Calculated properties

Y2MgSi2 [P4/mbm, tetragonal] by DFT-r2SCAN => phonon-limited resistivity at 300 K along the most conductive direction (r2SCAN, with any spin-orbit correction) 24.14 uOhm cm
BaNiGe [Pnma] by DFT-r2SCAN => phonon-limited resistivity at 300 K along the most conductive direction (r2SCAN, with any spin-orbit correction) 78.58 uOhm cm
LiBa2Pd [P6_3/mmc, hexagonal] by DFT-r2SCAN => phonon-limited resistivity at 300 K along the most conductive direction (r2SCAN, with any spin-orbit correction) 64.46 uOhm cm
Na5Ca2 [R-3m], spin-orbit: if heavy by DFT-r2SCAN => phonon-limited resistivity at 300 K along the most conductive direction (r2SCAN, with any spin-orbit correction) 5.31 uOhm cm, resistivity anisotropy ρ_max/ρ_min (r2SCAN, with any spin-orbit correction) 1.33, ρ_ph(77 K) from Ziman's formula (r2SCAN, with any SOC correction) 1.24 uOhm cm, relative increase in electron-phonon resistivity with temperature at 300 K in r²SCAN (spin-orbit correction included, if any) 0.348 % per K, Drude momentum relaxation time of electrons at 300 K in r2SCAN, with any spin-orbit coupling correction included 33.7 fs, plasma frequency (r2SCAN, with any SOC correction) 4.77 eV
Cu2Al3 [P-3m1], spin-orbit: if heavy by DFT-r2SCAN => phonon-limited resistivity at 300 K along the most conductive direction (r2SCAN, with any spin-orbit correction) 6.17 uOhm cm, resistivity anisotropy ρ_max/ρ_min (r2SCAN, with any spin-orbit correction) 1.23, ρ_ph(77 K) from Ziman's formula (r2SCAN, with any SOC correction) 0.79 uOhm cm, temperature coefficient of resistivity (TCR) due to electron-phonon scattering at 300 K 0.388 % per K, Drude momentum relaxation time of electrons at 300 K in r2SCAN, with any spin-orbit coupling correction included 19.3 fs, plasma frequency (r2SCAN, with any SOC correction) 6.20 eV
rock-salt lanthanum monoxide by DFT-r2SCAN => phonon-limited resistivity at 300 K along the most conductive direction (r2SCAN, with any spin-orbit correction) 32.19 uOhm cm
Ti2AlN MAX phase by DFT-r2SCAN => phonon-limited resistivity at 300 K along the most conductive direction (r2SCAN, with any spin-orbit correction) 15.91 uOhm cm
CaAg4Al [Cmmm] by DFT-r2SCAN => phonon-limited resistivity at 300 K along the most conductive direction (r2SCAN, with any spin-orbit correction) 7.75 uOhm cm
V3B2 [P4/mbm, tetragonal] by DFT-r2SCAN => phonon-limited resistivity at 300 K along the most conductive direction (r2SCAN, with any spin-orbit correction) 6.96 uOhm cm
TbCoSi2 [Cmcm] by DFT-r2SCAN => phonon-limited resistivity at 300 K along the most conductive direction (r2SCAN, with any spin-orbit correction) 16.30 uOhm cm
Sc6GeS5 [C2/m] by DFT-r2SCAN => phonon-limited resistivity at 300 K along the most conductive direction (r2SCAN, with any spin-orbit correction) 23.87 uOhm cm
ScNiCu2 [I4/mmm, tetragonal] by DFT-r2SCAN => phonon-limited resistivity at 300 K along the most conductive direction (r2SCAN, with any spin-orbit correction) 9.86 uOhm cm
MoCrAl2B2 [Amm2] by DFT-r2SCAN => phonon-limited resistivity at 300 K along the most conductive direction (r2SCAN, with any spin-orbit correction) 18.15 uOhm cm
CaPdZn [Pnma] by DFT-r2SCAN => phonon-limited resistivity at 300 K along the most conductive direction (r2SCAN, with any spin-orbit correction) 8.42 uOhm cm
La2AlSi3 [Imm2, orthorhombic] by DFT-r2SCAN => phonon-limited resistivity at 300 K along the most conductive direction (r2SCAN, with any spin-orbit correction) 16.27 uOhm cm
Sc3PdCu8 [P3m1, trigonal] by DFT-r2SCAN => phonon-limited resistivity at 300 K along the most conductive direction (r2SCAN, with any spin-orbit correction) 35.25 uOhm cm